Calculated properties

Li_Ga-Fe_Ga in GaN (charge -2, Cs symmetry, local vibrational mode: the 6th highest of 9, mainly a stretch of N-Li, in a phonon gap) was studied in DFT (r2SCAN) (remark: its lab check passed, but had no case like this), where its harmonic vibrational frequency equals 486 1/cm, its vibrational frequency in the harmonic approximation with lithium-6 rather than lithium-7 in the defect centre equals 512 1/cm and its ν̃_harm (¹⁴N → ¹⁵N at an N 2.05 Å from the defect Li) equals 479 1/cm. the second transition state in the aqueous cleavage of the Si-C bond of SiF3-CH=CH2 (a cluster model of a low-k film, as made or after a plasma) by water (3 further explicit waters, in pure water, associative path; at this point: H transfer) was studied in ωB97M-V/SMD//B3LYP-D4, where its bond order (Wiberg) of the Si–C linkage to the departing fragment equals 0.76, its charge of the central Si in Knizia's intrinsic atomic orbital scheme equals 1.91 e and its intrinsic atomic orbital (IAO) charge of the departing carbon equals -0.62 e. An O atom (bonded to 1 Ga and 3 Zn; 2.68 Å from the defect) at an O vacancy holding one H (charge +1; as H on metal; the missing O was bonded to 4 Zn; nearest metals Zn at 1.7 Å, Zn at 2.0 Å, Zn at 2.2 Å, Zn at 2.7 Å and Zn at 3.2 Å) in gallium zinc oxide (amorphous, 1 Ga per 2 Zn) was studied in DFT (r2SCAN) (remark: such values missed their lab check; a learned potential made the glass), where its NQCC C_Q for ¹⁷O equals 2.08 MHz and its quadrupolar asymmetry parameter η_Q equals 0.86. Ga_Mg-F_O in MgO (charge +1, spin 1/2, about C4v symmetry, nucleus: Mg with 6 O at 2.07 to 2.11 Å, 4.24 Å from the atom with the most spin, mean of 4 alike) was studied in PBEsol on HSE06 geometries (remark: this charge is never the stable one), where its ²⁵Mg quadrupolar coupling constant C_Q equals -0.44 MHz and its net unpaired spin inside the atomic Voronoi polyhedron equals 0.009 electrons. Within hybrid DFT (HSE06), Naᵢ-Sn_Si in alpha-quartz SiO₂ (charge 0, spin 1/2, about C1 symmetry, nucleus: O with 1 Si at 1.59 Å, 1 Sn at 2.03 Å and 1 Na at 2.34 Å, 2.03 Å from the atom with the most spin) is found to have a ¹⁷O A_iso of -13.5 MHz, an axial component of the ¹⁷O hyperfine tensor, (A∥ − A_iso)/2 of -3.58 MHz, a ¹⁷O nuclear quadrupole coupling e²Qq/h of -4.57 MHz, an electric field gradient asymmetry parameter of 0.76, a net unpaired spin inside the atomic Voronoi polyhedron of 0.020 electrons and a local s-channel spin population (PAW-sphere projection) of 0.002 electrons. Within optB88-vdW//rev-vdW-DF2, CH₃O adsorbed on the (0001) surface of ruthenium precovered with 1.3 hfac per nm² (1.59 nm² cell, hfac: hexafluoroacetylacetonate) (remark: the same calculation in rev-vdW-DF2 missed its lab check on clean surfaces; the clean surface's cell may differ in width) is found to have a change in adsorption energy relative to the clean surface (positive = weaker binding) of -0.23 eV. the In-As hydrolysis step in acidic wet etching of InAs (modeled by the In(OH)₂(H₂O)-AsH₂ cluster) with aqueous H₃O⁺ (no extra explicit H2O, [etchant] = 1 M, hydrolytic pathway) was studied in ωB97M-V/SMD//B3LYP-D4 (remark: this method missed its lab check; the change with temperature is unreliable; the metal has fewer neighbors than in many solids, so may react far more easily than its film; the metal may hold too few waters; with so few waters the barrier may be far off; ωB97M-V's barriers on metals are below measured ones), where its free energy of activation ΔG_act (80 °C, max. rise from reactants or any prior minimum) equals 126.6 kJ mol⁻¹, its log10(k_Eyring/s⁻¹) per bond at 80 °C with 1 mol/L etchant equals -5.9, its free energy of activation ΔG_act (160 °C, max. rise from reactants or any prior minimum) equals 129.6 kJ mol⁻¹ and its log10(k_Eyring/s⁻¹) per bond at 160 °C with 1 mol/L etchant equals -2.7. Within rev-vdW-DF2, Ta(CH₃)₃Cl₂(ads) on TaSi₂(101̄2) with Si termination and a precoverage of 11.8 Si/nm² (surface cell area 1.53 nm²) is found to have a shortest Ta-Si distance (adsorbate Ta, surface Si) of 2.97 Å, a largest Ta-C bond length inside the adsorbate of 2.18 Å and a largest Ta-Cl bond length inside the adsorbate of 2.34 Å. Within DFT (r2SCAN), an In atom (bonded to 6 O; 3.61 Å from the defect) at an O vacancy (charge +2; the missing O was bonded to 1 In, 1 Ga and 2 Zn; nearest metals Zn at 2.2 Å, Ga at 2.3 Å, Zn at 2.4 Å, In at 2.6 Å and Zn at 3.4 Å) in amorphous indium gallium zinc oxide with an atomic ratio of In:Ga:Zn = 2:1:3 (remark: such values missed their lab check, which had only other elements; a learned potential made the glass) is found to have an indium-115 quadrupolar coupling C_Q of -245 MHz and a quadrupolar asymmetry parameter η_Q of 0.04. Within RPBE ΔSCF on r2SCAN+rVV10 geometries, a B atom (in B2H5; bonded to 3 H and B, and to Al of the surface) of the adsorbed product of the step B2H6 → H* + B2H5* (B2H6 dissociates at its B-H bond) on clean Al(111) (surface coverage 0.91 nm⁻²) (remark: its lab check passed, but had no case like this; the product may have lower forms) is found to have an E_B(B 1s) (E_F = 0, calibrated to one experimental line) of 189.47 eV. Mg on Ga's site next to O on As's site in zinc-blende GaAs (F-43m) (charge -2, Cs symmetry, local vibrational mode: the 3rd highest of 3) was studied in RPBE at r2SCAN's lattice, where its harmonic mode frequency ω (64-site supercell, Brillouin zone sampled at one point) equals 307 1/cm. Within optB88-vdW//rev-vdW-DF2, bond cleavage in MoOBr* yielding MoBr* and O* on the Mo/N-terminated (001) facet of β-phase Mo₂N (remark: the same calculation in rev-vdW-DF2 missed its lab check) is found to have an activation barrier relative to the adsorbed reactant of 1.67 eV. Within DFT (r2SCAN), an O atom (of a hydroxyl; neighbours Ga at 1.87 Å (which has 5 O), Ga at 1.98 Å (5 O); H at 0.964 Å; 0.96 Å from the defect) at interstitial H (charge +1; as a hydroxyl; nearest metals Ga at 2.5 Å, Ga at 2.5 Å, Ga at 2.8 Å, Ga at 2.8 Å and In at 3.0 Å) in amorphous In-Ga-Zn oxide (In:Ga:Zn = 1:4:1) (remark: not checked against measurements; a learned potential made the glass; without the cell's charged background, about 0.2 eV higher per unit of positive charge; with the core hole its sign may differ) is found to have an initial-state O 1s core-level shift (CLS) from the mean O binding energy in the defect-free film of 0.61 eV and a change in the atom's initial-state O 1s binding energy on introducing the defect of 1.03 eV. Within rev-vdW-DF2, Al(CH₃)₂Cl(ads) on (Al,Ir)-terminated IrAl(110) with CH₂CHCH₂(ads) already present at 2.9 nm⁻² (surface cell area 1.02 nm²) is found to have a net atoms-in-molecules (AIM) charge of the adsorbate of 0.29 e, a ΔΦ (after minus before adsorption) of 0.42 eV and a highest harmonic wavenumber of the adsorbate of 3049 1/cm. the reaction CH3OH* → CH2OH* + H* on Ir(111) precovered with 7.8 Cl per nm² (1.03 nm² cell) was studied in r2SCAN+rVV10//rev-vdW-DF2 (remark: not checked against measurements; the layer rearranges into a higher form than its reference, and a lower one may exist; the search may have missed a lower arrangement of the layer), where its energy change of the surface reaction, each species adsorbed on its own equals 0.58 eV. Within DFT (r2SCAN), a Mn_B center in TaB₂ (P6/mmm, #191) is found to have a Bader charge on Mn of -0.50 e, a local magnetic moment on Mn of 0 Bohr magnetons, a defect relaxation volume of 8.6 Å^3 and a minimum Mn-B distance of 1.90 Å. the gas-phase reaction Mo(cyclo[CH2CHCHCHCHCHCH])(CO)2 + Si(OH)(CH3)(OSiH3)2 → MoH(cyclo[CH2CHCHCHCHCHCH])(OSi(CH3)(OSiH3)2)(CO)2 (second reactant: a molecular model of a silanol beside a methyl; surface modeled: a low-k organosilicate) was studied in ωB97X-D3(BJ), where its Hirshfeld stockholder charge of the first reactant's molybdenum atom equals 0.37 e, its internuclear distance of the reacting H–O bond in the second reactant equals 0.96 Å and its Mayer bond index for the H-O bond that reacts in the second reactant equals 0.93. Within DFT (r2SCAN), NbAl₃ (I4/mmm, #139) (D0₂₂, ideal shear in the (010)[100] system, relaxed (other stresses zero)) is found to have a strain energy at 1.4% shear strain of 1.4 meV per atom, a strain energy at 3.5% shear strain of 8.9 meV per atom, a strain energy at 7% shear strain of 35.4 meV per atom, a strain energy at 10.5% shear strain of 78.2 meV per atom, a strain energy at 14% shear strain of 135.7 meV per atom and a strain energy at 17.5% shear strain of 205.6 meV per atom. F in a subsurface interstitial site below the mixed Ru–Si terminated (110) face of RuSi in the CsCl structure (5.5 F/nm² adlayer (4 per cell), weakest-bound atom placed in its most stable position 2.15 to 4.3 Å beneath the surface, all others adsorbed) was studied in rev-vdW-DF2 (remark: a host atom moved far off its site; metastable, as a structure with a displaced host atom lies lower), where its magnitude of the largest host-atom displacement from all F in the simulation cell equals 1.33 Å and its elastic energy stored in the cell's host lattice by all its fluorine atoms equals 4.53 eV. P21/c-phase Hf₀.₅Zr₀.₅O₂ with 6.25% of cation sites La, 3.12% of cation sites Ce and 1.56% of O sites vacant to compensate charge (fully relaxed, single Zr₁₅Hf₁₄La₂CeO₆₃ SQS) was studied in r2SCAN+rVV10 (remark: not checked against measurements), where its relative energy (polar Pca2_1 phase = 0) equals -8.3 meV per formula unit. Within DFT-PBEsol, defect-free fcc Cu (uniaxial tensile strain perpendicular to (771) at 0 K, no Poisson contraction or shear, minimal cell precluding slip, positive in tension) is found to have a normal stress σ at a strain of 36% of 23.0 GPa, a normal stress σ at a strain of 36.75% of 23.0 GPa, a normal stress σ at a strain of 37.5% of 23.0 GPa, a normal stress σ at a strain of 39% of 22.9 GPa, a normal stress σ at a strain of 42% of 22.8 GPa and a normal stress σ at a strain of 45% of 22.7 GPa. Within binary-encounter-Bethe (BEB) theory on G0W0 levels//ωB97X-D3(BJ), gaseous Mo(CO)4(PF3) (name: tetracarbonyl(trifluorophosphine)molybdenum) (remark: not checked against measurements) is found to have an ionization rate constant K_iz for Maxwellian electrons at T_e = 2 eV of 8.3e-16 m³/s, an ionization rate constant K_iz for Maxwellian electrons at T_e = 3 eV of 5.1e-15 m³/s, an ionization rate constant K_iz for Maxwellian electrons at T_e = 5 eV of 2.9e-14 m³/s and an ionization rate constant K_iz for Maxwellian electrons at T_e = 10 eV of 1.5e-13 m³/s. Within r2SCAN ΔSCF, V_Ga-Si_Ga in GaP (charge -2, atom: Si with 4 P at 2.22 to 2.30 Å, part of the defect) (remark: such values missed their lab check; one k-point can split like atoms by about 0.3 eV; the frozen core may make Si's shifts 10 to 20% too large) is found to have a Si 2p XPS chemical shift vs. Si on the Ga site (q = +1) of -1.06 eV, an initial-state contribution to the Si 2p core-level shift relative to substitutional Si on the Ga site in charge state +1 of -1.06 eV and a Si 2p XPS shift due to final-state effects (referenced to silicon substituting for gallium in the +1 charge state) of 0.00 eV. Within r2SCAN+rVV10, the etch step Cl2(g) → Cl (on 1 O) + Cl (on 1 Zn) (Cl2 breaking its Cl-Cl bond) on bare surface of noncrystalline InGaZnO₄ (1.16 nm² surface cell) (remark: one patch of a glass that a learned potential made; the molecule's bond ends only stretched, and its full parting wasn't followed) is found to have a ΔE_ZPE for forming the product from the separated reactants of 0.03 eV.